Simulation summary

According to DFT-PBEsol, the (010) surface of BaCs2I4 (space group #12) (10.1 Å thin film) has a surface energy of 0.19 J/m².
According to PET-MAD-S 1.6 (machine-learned potential), the (110) surface of half-Heusler GeIrTa (10.5 Å thin film) has a surface energy of 2.39 J/m².
According to DFT-r2SCAN, the (010) surface of Ti4W (space group #11) (6.9 Å thin film) has a surface energy of 2.18 J/m².
According to DFT (LDA), the (101) surface of Al3Fe2Pt (space group #123) (11.0 Å thin film) (remark: doubtful: it includes the strain energy of another functional's geometry) has a surface energy of 2.79 J/m².
According to SevenNet-0 (machine-learned potential), the (110) surface of AuInPdY (space group #216) (4.8 Å thin film) has a surface energy of 0.75 J/m².
According to PET-MAD-S 1.6 (machine-learned potential), the (100) surface of Al2Nb3 (space group #127) (10.4 Å thin film) has a surface energy of 2.61 J/m².
At the DFT-PBEsol level, the (100) surface of CaCl2Cs2I2 (space group #139) (13.5 Å thin film) shows a surface energy of 0.19 J/m².
At the DFT (LDA) level, the (110) surface of Zr2ZnIn (space group P4/mmm) (8.6 Å film) (remark: doubtful: it includes the strain energy of another functional's geometry) shows a surface energy of 1.80 J/m².
At the optB88-vdW level, the (110) surface of AgAuSb (space group #216) (13.6 Å thin film) (remark: doubtful: it includes the strain energy of another functional's geometry) shows a surface energy of 0.67 J/m².
At the mBEEF level, the (110) surface of CHf2N (space group #129) (9.1 Å thin film) (remark: doubtful: it includes the strain energy of another functional's geometry) shows a surface energy of 1.51 J/m².
At the DFT-r2SCAN level, the (11-20) surface of Ca3SeC3 (space group P-6m2) (8.1 Å film) shows a surface energy of 0.82 J/m².
According to PET-OMAD-S+D3(BJ) (machine-learned potential), the (110) surface of Sc4Rh5In (space group P4/mmm) (9.1 Å film) has a surface energy of 2.34 J/m².
According to DFT-HSE06, the (100) surface of GaGePt2Y (space group #129) (8.3 Å thin film) (remark: doubtful: it includes the strain energy of another functional's geometry) has a surface energy of 1.25 J/m².
According to PET-OMat-S (machine-learned potential), the (101) surface of GeMo4Si2V (space group #140) (8.6 Å thin film) has a surface energy of 2.03 J/m².
According to BEEF-vdW, the (101) surface of FePt5Zn4 (space group #123) (11.1 Å thin film) (remark: doubtful: it includes the strain energy of another functional's geometry) has a surface energy of 1.70 J/m².
At the PBEsol+SOC level, the (100) surface of EuPtGe3 (space group I4mm) (6.7 Å film) shows a surface energy of 0.93 J/m².
According to PET-OMAD-S (machine-learned potential), the (001) surface of Ru2Ta (space group #141) (12.0 Å thin film) has a surface energy of 2.81 J/m².
According to r²SCAN+SOC, the (100) surface of RuRh2Pt (space group I-4m2) (7.6 Å film) has a surface energy of 2.71 J/m².
At the DFT-r2SCAN level, the (100) surface of P3Tc2 (space group #12) (5.1 Å thin film) shows a surface energy of 1.12 J/m².
According to DFT-HSE06, the (010) surface of FeCo6Ga3 (space group P21/m) (6.0 Å film) (remark: doubtful: it includes the strain energy of another functional's geometry) has a surface energy of 1.42 J/m².
At the DFT-r2SCAN level, the (110) surface of Co5Ga4Mn (space group #123) (6.0 Å thin film) (remark: doubtful: the cell isn't fully relaxed) shows a surface energy of 1.82 J/m².
According to HSE12s, the (101) surface of Nb2Si (space group I4/mcm) (3.9 Å film) (remark: doubtful: it includes the strain energy of another functional's geometry) has a surface energy of 2.47 J/m².
At the DFT-HSE06 level, the (100) surface of AlCuFe (space group #129) (5.8 Å thin film) (remark: doubtful: it includes the strain energy of another functional's geometry) shows a surface energy of 1.69 J/m².
At the DFT-PBEsol level, the (110) surface of CuS4SrTa (space group #11) (9.2 Å thin film) shows a surface energy of 0.34 J/m².
At the r²SCAN+D3(BJ) level, the (100) surface of In2MgSr2 (space group #127) (11.9 Å thin film) shows a surface energy of 0.74 J/m².
At the DFT-HSE06 level, the (100) surface of Mg3Ru (space group #139) (6.1 Å thin film) (remark: doubtful: it includes the strain energy of another functional's geometry) shows a surface energy of 1.07 J/m².
At the DFT-r2SCAN level, the (010) surface of As3B2In2P (space group #8) (7.5 Å thin film) shows a surface energy of 0.27 J/m².
According to DFT-PBEsol, the (10-10) surface of AgF2Rb (space group #166) (3.5 Å thin film) has a surface energy of 0.19 J/m².
According to r²SCAN+D4, the (11-20) surface of AlIn3P4 (space group #166) (3.8 Å thin film) has a surface energy of 0.65 J/m².
At the DFT-HSE06 level, the (100) surface of GaIn6Sn2 (space group #12) (12.4 Å thin film) (remark: doubtful: it includes the strain energy of another functional's geometry) shows a surface energy of 0.44 J/m².
At the mBEEF level, the (11-20) surface of Ag3Cu4 (space group R-3m) (6.8 Å film) (remark: doubtful: it includes the strain energy of another functional's geometry) shows a surface energy of 0.93 J/m².
At the DFT-HSE06 level, the (110) surface of anti-rutile dititanium nitride (10.4 Å thin film) (remark: doubtful: it includes the strain energy of another functional's geometry) shows a surface energy of 2.62 J/m².